We ran HSE06 on MoSe2 in C2/m (+0.75% biaxial strain in the (100) plane) and found that its calculated E_gap is 0.00 eV. Measurements on unstrained MoSe2 (2H, P63/mmc) find a band gap of 1.1 eV (indirect, bulk). We ran r2SCAN on In3GaP2Bi2 in Amm2 and found that its calculated E_gap is 0.00 eV.